Computed values

We ran r2SCAN shifted to the HSE06 gap on Co3MnS4 in P-43m, #215 and found that its n(0) is 2.75, its optical dielectric constant is 7.58, its refractive index n (λ = 589 nm) is 3.35, its lowest photon energy with direct absorption coefficient α_dir ≥ 1 μm⁻¹ is 2.36 eV, its theoretical absorption onset relative to the band gap is 0.63 eV and its lowest photon energy with direct absorption coefficient α_dir ≥ 10 μm⁻¹ is 2.39 eV. We ran DFT-r2SCAN on B3Co8Ge2 in Pmmn, #59 and found that its DOS at the Fermi level is 0.44 per eV per atom. We ran r2SCAN+rVV10 on BiCl6LiPb in P-31c, #163 and found that its number of electrons in occupied 6s states per Pb atom is 2.0, its VBM-referenced center of mass of the occupied Pb 6s partial DOS is -6.21 eV, its number of electrons in occupied 6p states per Pb atom is 1.2, its number of electrons in occupied 6s states per Bi atom is 2.0, its VBM-referenced center of mass of the occupied Bi 6s partial DOS is -9.20 eV and its number of electrons in occupied 6p states per Bi atom is 1.8. We ran r2SCAN+rVV10 shifted to the HSE06 gap on Br3ClH2Pu2 in P3m1, #156 and found that its n(0) is 2.00, its optical dielectric constant is 4.00, its refractive index n (λ = 589 nm) is 2.05, its long-wavelength refractive-index anisotropy is 0.118, its birefringence at 589 nm is 0.161 and its Abbe number is 21.